{"compound": "bare Co(0001)", "system": "ordered monolayer of the thiol C12H26S (R-SH → RS* + ½ H2, R = dodecyl), 3.81 molecules per nm², 1 per cell", "method": "optB88-vdW on rev-vdW-DF2 geometries", "remark": "not checked against measurements; noisy by about 0.05 eV", "WF of the uncoated surface [eV]": 5.23}
{"compound": "the reaction Ti(CH3CH(CH2)O)(CH3CH(CH3)O)3* → Ti(CH3CH(CH3)O)3* + CH3CH(CH2)O* on Si/Ti-terminated C54-TiSi2(131) (axes a < b < c)", "method": "r2SCAN+rVV10//rev-vdW-DF2", "remark": "the same calculation in rev-vdW-DF2 missed its lab check; the saddle has no imaginary mode on a rigid slab", "activation energy from the adsorbed reactant [eV]": 0.18}
{"compound": "GeO2/Ge(001) stack", "system": "Ge atom (bonded to 1 H at 1.51 Å, 1 O at 1.76 Å and 2 Ge at 2.43 to 2.45 Å; 0.9 Å into the Ge from the interface) in a stack", "method": "HSE06 ΔSCF", "remark": "atoms' shifts narrowly missed their lab check; one small model of the interface", "Ge 2p chemical shift from the average binding energy in the bulk-like region of the elemental Ge [eV]": 0.37}
{"compound": "reconstructed a-InGaZnO4 surface with OH, where Br has displaced OH at 0.9 per square nanometre", "system": "recoil ejection of Br from the surface, T = 0 K, cell area A = 1.16 nm², outward recoil ⊥ surface, outermost Br bound to 1 surface In", "method": "r2SCAN meta-GGA", "remark": "a learned potential made the glass", "bond length d_Br–In to the substrate before the impulse [Å]": 2.57, "QTAIM charge of the kicked Br atom prior to the kick [e]": -0.60, "mean Bader charge on the bonded In neighbors before the kick [e]": 1.86}
{"compound": "α-Al2O3", "space_group": "R-3c", "system": "As on O's site, net spin 0 μB at charge +5 and 1 μB at charge +4", "method": "HSE06 hybrid DFT", "remark": "it has rearranged away from the named sites; an unsure charge correction; such barriers missed their lab check, and real ones can be far lower", "classical barrier to hole trapping by the defect in charge state +4, from configuration-coordinate curves [eV]": 0.19, "Marcus-theory energy barrier to hole capture, initial charge +4 [eV]": 0.17}
{"compound": "Mo3Si", "space_group": "Pm-3n", "system": "dissolved Na, rich limits set by the pure elements or spontaneous vacancies, ignoring other compounds", "method": "PBEsol on r2SCAN geometries", "remark": "not checked against measurements", "Q_int (equilibrium, Mo-rich, from the most stable site) [eV]": 6.68, "Q_int (equilibrium, Si-rich, from the most stable site) [eV]": 7.16}
{"compound": "Ta on W's site in free-standing monolayer WS2 (2H) under 4% biaxial tension", "method": "r2SCAN+rVV10", "remark": "a lower bound, as the guest's own compounds aren't counted; not checked against measurements", "E_f (q = 0, W-rich, μ_Ta = μ(bcc Ta)) [eV]": -1.24, "E_f (q = 0, S-rich, μ_Ta = μ(bcc Ta)) [eV]": -3.64}
{"compound": "c-In2O3", "system": "zinc-tin pair (Zn_In–Sn_In), charge state +1, total spin 1/2, In sites with CN = 6 (avg. In–O 2.19 Å) and CN = 6 (avg. 2.19 Å), point group ≈ C1", "method": "PBEsol on HSE06 geometries", "remark": "a lower, rearranged state exists", "summed spin population Σρ(In) [electrons]": -0.02, "summed spin population Σρ(O) [electrons]": 1.00, "summed spin population Σρ(Sn) [electrons]": 0.00, "summed spin population Σρ(Zn) [electrons]": 0.02}